Computed values

* Ge3Si2C (P3m1): LDA mean density of states in a window of roughly ±0.4 eV centred on EF 0.148 states/eV per atom
* MgZr2ScRu2 (No. 123): GGA-PBEsol mean density of states in a window of roughly ±0.4 eV centred on EF 0.641 states/eV per atom, total energy with respect to the I4mm-ordered phase 12.39 meV atom⁻¹
* MoPd8 (No. 139), +1.5% (001) biaxial strain: HSE06 (remark: doubtful: the average over energy may be far from the value at the Fermi level itself, and can even change the other way) mean density of states in a window of roughly ±0.2 eV centred on EF 0.513 states/eV per atom
* Rb2PbBr2I2 (No. 139): vdW-DF3-opt2 frequency of the lowest Γ-point optical mode (negative values denote imaginary frequencies) 11.01 cm⁻¹
* NaAlSe2 (I-42d), +1.6% uniaxial strain along [110]: GGA-PBEsol computed Eg 2.5 eV
* Hf8GaN4 (No. 87): MACE-MPA-0 (machine-learned potential) E_f -1.2 eV per atom
* NbNiMo4 (Cmmm), on the lattice of NbWMo4: GGA-PBEsol mean density of states in a window of roughly ±0.2 eV centred on EF 1.246 states/eV per atom, Hill-averaged shear modulus GH 62.06 GPa, Young's modulus E in the Hill approximation 168.1 GPa, polycrystalline Poisson's ratio ν (Hill average) 0.355, longitudinal sound speed in the polycrystalline material 5.401 km s⁻¹, transverse elastic wave velocity in the polycrystal 2.564 km s⁻¹
* NbSnPtTe6 (No. 146), +1% (0001) biaxial strain: rVV10 strain energy Es 1.334 meV atom⁻¹, mean in-plane normal stress in the tension-positive convention 0.707 GPa
* Sr2Pd4As3 (No. 119): LDA+SOC mean density of states in a window of roughly ±0.2 eV centred on EF 0.477 states/eV per atom
* Ca2MgSi2S7 (No. 113): DD-PBE0 computed Eg 4.6 eV
* La2GeBr2 (No. 166): rVV10 (remark: doubtful) directionally averaged hole effective mass (harmonic mean) 0.790 m_0
* ordered ZnSe0.25S0.25Te0.5 (No. 40): GGA-PBEsol average volume per atom 24 Å3/atom
* Pb2Hg2SSe3 (P3m1): GGA-PBEsol directionally averaged hole effective mass (harmonic mean) 0.513 m_0
* NbPdSi (No. 62), -1.2% (010) biaxial strain: r²SCAN distance from Pd to its farthest first-shell neighbor 2.482 Å, perpendicular strain ε⊥ along the (010) normal 1.467 %
* Nb2Pt (P4/nmm): GGA-PBEsol B0 215 GPa
* Pt2Zn4GaSi (No. 189): r²SCAN E_f -0.4 eV per atom
* Ni3In (P63/mmc): HSEsol magnetic moment per atom 0.4 Bohr magnetons per atom
* Ti2CoCuAl4 (No. 166), -0.5% (11-20) biaxial strain: SevenNet-l3i5 (machine-learned potential) strain energy Es 0.353 meV atom⁻¹, mean in-plane normal stress in the tension-positive convention -0.812 GPa
* La2Rh3Ag (No. 166): r²SCAN+D3(BJ)-ATM mean density of states in a window of roughly ±0.2 eV centred on EF 0.579 states/eV per atom
* C14H12N2S4 (No. 2): rVV10 average volume per atom 11 Å3/atom
* triclinic NbS3, +0.8% (001) biaxial strain: rev-vdW-DF2 average volume per atom 19 Å3/atom
* Co9Cu5 (No. 38): SevenNet-0 (machine-learned potential) Hill-averaged shear modulus GH 48.72 GPa, Young's modulus E in the Hill approximation 133.3 GPa, polycrystalline Poisson's ratio ν (Hill average) 0.368, longitudinal sound speed in the polycrystalline material 5.085 km s⁻¹, transverse elastic wave velocity in the polycrystal 2.326 km s⁻¹, ΘD (elastic) 349.1 K
* Ni3AgIn5 (No. 119), with the lattice vectors of Au3AgIn5: r²SCAN mean nearest-neighbor separation 2.769 Å, mean distance d_avg of the 8 nearest atoms from the Ni site 2.827 Å
* NiCu2Sn4 (No. 166), with the lattice vectors of AuCu2Sn4: r²SCAN mean nearest-neighbor separation 2.644 Å, mean distance d_avg of the 8 nearest atoms from the Ni site 2.686 Å